DFT results

| Compound | Symmetry | System | Theory | Result |
|---|---|---|---|---|
| ferroelectric LiNbO3 | - | Pd substituting for Nb | DD-RSH-CAM | dNN(Pd–O) at q = +5 1.87 angstrom; Pd displacement from the ideal lattice site, charge state +5 0.69 angstrom; dNN(Pd–O) at q = +4 1.87 angstrom; Pd displacement from the ideal lattice site, charge state +4 0.68 angstrom; dNN(Pd–O) at q = +2 1.94 angstrom; Pd displacement from the ideal lattice site, charge state +2 0.29 angstrom |
| MgAl2O4 spinel | Fd-3m | Pd substituting for Mg | r²SCAN | dNN(Pd–O) at q = -1 2.03 angstrom; Pd displacement from the ideal lattice site, charge state -1 0.32 angstrom; dNN(Pd–O) at q = -2 1.94 angstrom; Pd displacement from the ideal lattice site, charge state -2 0.77 angstrom |
| ordered Hf0.5Zr0.5O2 | Cmmm | interstitial Pd | DD-RSH-CAM | dNN(Pd–O) at q = +4 1.94 angstrom; dNN(Pd–O) at q = +3 1.94 angstrom; dNN(Pd–O) at q = +2 1.95 angstrom; dNN(Pd–O) at q = +1 2.05 angstrom; dNN(Pd–O) at q = 0 2.19 angstrom; dNN(Pd–O) at q = -2 2.22 angstrom |